DFT results

Formula, Case, Functional, Remark, Lower bound on the base-10 logarithm of the uptake rate on Mo(110) relative to Si₃N₄ at 550 °C, "log10(uptake rate on Mo(110) / uptake rate on Si₃N₄) at 550 °C, upper limit"
pristine Mo(110) compared with an amorphous Si₃N₄ surface carrying 4.3 NH₂ and 4.3 NH groups per nm², "initial uptake of MoCl5 after the inhibitor butyl(dimethylamino)dimethylsilane (100 Pa; a full layer wherever it stays), at 10 Pa precursor", transition-state theory on rev-vdW-DF2//r²SCAN+rVV10 (no better than guessing on published processes), "this method missed its lab check on sticking probabilities; first steps on ideal surfaces, not a film's selectivity; one patch of a glass that a learned potential made; the limits are for a further step that takes 1 s or no time; the slab has a lower form; this approach missed its lab check on selectivity; uptake on Mo(110) is rough; uptake on Si3N4 may be too high", 0.4, 1.4